DFT results

B2 YCu, (110) slab, 12.1 Å thick film | PW91 | electron work function: 2.69 eV
layered LiMoO2 in R-3m | revPBE | near-Fermi-level density of states (DOS, window half-width ≈ 0.2 eV): 0.245 states/eV per atom | average band velocity magnitude at E_F: 6.595 10⁵ m/s
D022 vanadium trialuminide, Vac_{Al}× defect (site 2 of 2), 36-atom host supercell | DFT (PBE) | average outward displacement of the defect's nearest neighbors: -0.056 Å | largest displacement of a host atom: 0.196 Å
Be2YN2Br in P-6m2, (11-20) surface, 4.7 Å film | DFT (PBE) (remark: doubtful: the cells may differ in a second way, such as a distortion that only some of them made, so their differences needn't come from the stated change) | avg. NN distance r_NN: 1.892 Å | z_max − z_min of the slab's atomic positions: 4.770 Å | shortest interatomic distance: 1.660 Å
Si2Ge2H, 2D form | DFT (PBE) | CBM depth below vacuum: 3.89 eV
cubic SnSi7C8 in F-43m | GFN1-xTB (tight binding) (remark: doubtful) | hole eff. mass (directional harmonic avg.): 0.842 mₑ
cubic Ba2SnPbO6 in Fm-3m | DFT (r2SCAN) (remark: doubtful: it includes the strain energy of another functional's geometry) | E_form: -2.22 eV/atom
MgCdZn2O4 in Amm2 | revTPSS | computed E_g (direct): 0.696 eV